Within r2SCAN + Landauer transport, Ag at the Σ11 (332)[1$\bar{1}$0] STGB in fcc Cu (substitutional at Cu site, 0.83 solute atoms/nm²) (remark: this method missed its lab check on pure metals' clean boundaries; may not be converged) is found to have a ΔRA relative to the clean boundary of 0.003 fΩ m², a specific resistance of 0.185 fΩ m², a 1 − T̄ (T̄ = mean electron transmission probability) of 17.2 % and a specific Landauer conductance (per unit area) of 0.9289 ×10¹⁵ S/m².